Computed values

Task: estimate the ωB97M-V//ωB97X-D3(BJ) result for the gas-phase electron-impact dissociative ionization ReO3(OH) + e⁻ → O⁺ + ReO2(OH) + 2e⁻ (remark: not checked against measurements).
Answer: thermochemical threshold energy at 0 K 19.41 eV

Task: estimate the CCSD(T)//ωB97X-D3(BJ) result for dissociative electron ionisation of an isolated H2SO4 molecule into SO2(OH)⁺, neutral OH and 2 outgoing electrons (parent molecule: sulfuric acid) (remark: not checked against measurements).
Answer: thermochemical threshold energy at 0 K 13.40 eV

Task: estimate the PBE0-D3(BJ)//ωB97X-D3(BJ) result for the gas-phase dissociative electron attachment e⁻ + GeCl3(NEt2) → GeCl2(NEt2)⁻ + Cl (remark: not checked against measurements).
Answer: thermochemical threshold energy at 0 K 0.80 eV

Task: estimate the ωB97M-V//ωB97X-D3(BJ) result for the gas-phase dissociative electron attachment e⁻ + W(NtBu) → W⁻ + NtBu (remark: not checked against measurements).
Answer: thermochemical threshold energy at 0 K 4.30 eV

Task: estimate the ωB97M-V//ωB97X-D3(BJ) result for the fragmentation of gaseous AlH(SH) into AlH and SH⁻ upon electron capture (remark: not checked against measurements).
Answer: thermochemical threshold energy at 0 K 0.22 eV

Task: estimate the B2GP-PLYP-D3(BJ)//ωB97X-D3(BJ) result for the reaction AlBr3(g) + e⁻ → AlBr2⁺(g) + Br(g) + 2e⁻ (remark: not checked against measurements).
Answer: thermochemical threshold energy at 0 K 11.67 eV

Task: estimate the ωB97M-V//ωB97X-D3(BJ) result for gas-phase negative ion formation via e⁻ + TaClBr → TaCl + Br⁻ (remark: not checked against measurements; includes a large, rough spin-orbit shift; a ground state's spin is unsure).
Answer: thermochemical threshold energy at 0 K 0.93 eV

Task: estimate the PBE0-D3(BJ)//ωB97X-D3(BJ) result for the gas-phase ion-pair formation e⁻ + SnH2(NMe3) → SnH2⁻ + NMe3⁺ + e⁻ (remark: not checked against measurements).
Answer: thermochemical threshold energy at 0 K 7.36 eV

Q: What does B2GP-PLYP-D3(BJ)//ωB97X-D3(BJ) give for the gas-phase dissociative electron attachment e⁻ + Ge(vinyl)3 → Ge(vinyl)2 + C2H3⁻ (remark: not checked against measurements)?
A: The thermochemical threshold energy at 0 K is 1.69 eV.

Q: What does ωB97M-V//ωB97X-D3(BJ) give for the gas-phase dissociative electron attachment e⁻ + HfCp(OH)3 → Hf(OH)3 + Cp⁻ (remark: not checked against measurements)?
A: The thermochemical threshold energy at 0 K is 2.40 eV.

Task: estimate the ωB97M-V//ωB97X-D3(BJ) result for the gas-phase ion-pair formation e⁻ + SiH2(SMe) → SiH2⁺ + SMe⁻ + e⁻ (remark: not checked against measurements).
Answer: thermochemical threshold energy at 0 K 9.85 eV

Task: estimate the r²SCAN-D4//ωB97X-D3(BJ) result for the process AuO(g) + e⁻ → Au(g) + O⁺(g) + 2e⁻ (remark: not checked against measurements; includes a large, rough spin-orbit shift).
Answer: thermochemical threshold energy at 0 K 16.35 eV

Q: What does PBE0-D3(BJ)//ωB97X-D3(BJ) give for the gas-phase electron-impact dissociative ionization SnFI2 + e⁻ → I⁺ + SnFI + 2e⁻ (remark: not checked against measurements)?
A: The thermochemical threshold energy at 0 K is 11.32 eV.

Q: What does r²SCAN-D4//ωB97X-D3(BJ) give for the gas-phase dissociative ionization e⁻ + RuCpCl(CO) → RuCpCl⁺ + CO + 2 e⁻ (remark: not checked against measurements)?
A: The thermochemical threshold energy at 0 K is 9.41 eV.

Q: What does r²SCAN-D4//ωB97X-D3(BJ) give for the dissociative attachment of a free electron to Cl2O (gas phase, products ClO⁻ and Cl) (remark: not checked against measurements)?
A: The thermochemical threshold energy at 0 K is -0.73 eV.

Q: What does CCSD(T)//ωB97X-D3(BJ) give for the gas-phase dissociative electron attachment e⁻ + InMe(SMe) → InMe⁻ + SMe (remark: not checked against measurements)?
A: The thermochemical threshold energy at 0 K is 1.36 eV.

Q: What does ωB97M-V//ωB97X-D3(BJ) give for the gas-phase electron-impact dissociative ionization PbOF2 + e⁻ → F⁺ + PbOF + 2e⁻ (remark: not checked against measurements)?
A: The thermochemical threshold energy at 0 K is 19.59 eV.

Q: What does CCSD(T)//ωB97X-D3(BJ) give for the electron-induced dipolar dissociation of gaseous IrBr(CO)3 into Br⁻ and Ir(CO)3⁺ (remark: not checked against measurements)?
A: The thermochemical threshold energy at 0 K is 7.88 eV.

Q: What does PBE0-D3(BJ)//ωB97X-D3(BJ) give for gas-phase negative ion formation via e⁻ + Sb(CF3)Cl2 → Sb(CF3)Cl + Cl⁻ (remark: not checked against measurements)?
A: The thermochemical threshold energy at 0 K is -0.18 eV.

Q: What does r²SCAN-D4//ωB97X-D3(BJ) give for the gas-phase ion-pair formation e⁻ + SnCl(OEt) → Sn(OEt)⁺ + Cl⁻ + e⁻ (remark: not checked against measurements)?
A: The thermochemical threshold energy at 0 K is 7.04 eV.

Task: estimate the ωB97M-V//ωB97X-D3(BJ) result for the gas-phase ion-pair formation e⁻ + OSiMe3 → Si(O)Me2⁺ + CH3⁻ + e⁻ (parent molecule: trimethylsiloxyl radical) (remark: not checked against measurements).
Answer: thermochemical threshold energy at 0 K 10.44 eV

Q: What does PBE0-D3(BJ)//ωB97X-D3(BJ) give for gas-phase negative ion formation via e⁻ + AlH(SiH3) → Al(SiH3) + H⁻ (remark: not checked against measurements)?
A: The thermochemical threshold energy at 0 K is 1.62 eV.

Task: estimate the PBE0-D3(BJ)//ωB97X-D3(BJ) result for the gas-phase dissociative ionization e⁻ + Ir(MeCp)(chd) → Ir(MeCp)⁺ + chd + 2 e⁻ (chd: 1,3-cyclohexadiene) (remark: not checked against measurements).
Answer: thermochemical threshold energy at 0 K 11.17 eV

Task: estimate the PBE0-D3(BJ)//ωB97X-D3(BJ) result for the gas-phase dissociative ionization e⁻ + PH(NHMe)2 → P(NHMe)2 + H⁺ + 2 e⁻ (remark: not checked against measurements).
Answer: thermochemical threshold energy at 0 K 16.79 eV